[r2SCAN+D3(BJ)] wurtzite AlN in P63mc, -3% uniaxial strain along [1-100]: electron effective mass = 0.31 electron masses
[DFT-r2SCAN] elpasolite YNaCs2Br6 (remark: doubtful): electron effective mass = 1.33 electron masses